First-principles data

InAlSb2 (Pmm2) by DFT-r2SCAN (remark: without LO-TO splitting) -> maximum zone-center phonon frequency (no LO-TO splitting) 322 1/cm
IGZO (InGaZnO4) (R3m, #160), -4.5% uniaxial strain along [11-20], other dimensions held by DFT-r2SCAN (remark: without LO-TO splitting) -> maximum zone-center phonon frequency (no LO-TO splitting) 682 1/cm